{"compound": "amorphous form of InGaZnO₄", "system": "O atom (bonded to 3 Ga and 1 Zn; 2.77 Å from the defect) at an O vacancy (charge 0; the missing O was bonded to 1 In, 2 Ga and 1 Zn; nearest metals In at 1.6 Å, Zn at 2.0 Å, Ga at 2.3 Å, Ga at 2.5 Å and Ga at 2.8 Å)", "method": "DFT (r2SCAN)", "remark": "not checked against measurements; a learned potential made the glass; with the core hole its sign may differ", "O 1s binding energy shift without final-state effects, relative to the O average in the defect-free film [eV]": 0.26, "ΔE_B(O 1s, initial state) with respect to the same site in the defect-free cell [eV]": 0.09}